According to r2SCAN+rVV10 with HSE06 band edges, R-3m PdCoO2(0001) on Cmcm MgTi2O5(001) (remark: this method failed a lab check: a barrier's change between two metals on one substrate) has an electron barrier of 0.98 eV and a hole barrier of 3.47 eV. According to DFT (r2SCAN), the Ru2Si/Si(001) contact, with Sb segregation has an interface energy of 0.03 J/m². At the r2SCAN+rVV10 level, hexagonal Ti(10-11)/body-centered cubic Li(110) shows a work of separation of 2.02 J/m², a shortest distance across of 2.80 Å and a contact potential of 0.78 eV. At the r2SCAN+rVV10 level, cubic PrH2(110)/tetragonal Ba2PbO4(001) (remark: this method failed a lab check: work of separation) shows a work of separation of 1.57 J/m². At the r2SCAN+rVV10 level, tetragonal TiAl(001)/cubic GaSb(100) shows a shortest distance across of 2.67 Å and an interface dipole of 0.59 eV. According to r2SCAN with HSE06's opening, amorphous SiO2/largely crystalline HfO2 with an oxide layer of Ce, at 10.9×10¹⁴ cations/cm² (remark: a learned potential made the glass; this method failed its lab check) has a theoretical slab gap of 2.596 eV. According to r2SCAN+rVV10, Pnma Cr3C2(100) on P63/mmc CuScO2(11-20) (remark: this method failed a lab check: work of separation) has a work of separation of 2.01 J/m². According to r2SCAN+rVV10, P42/mnm ZnSb2O6(101) on Pnma Sr2Si(100) has a work of separation of 2.88 J/m², a shortest distance across of 2.37 Å and an interface dipole of 3.65 eV.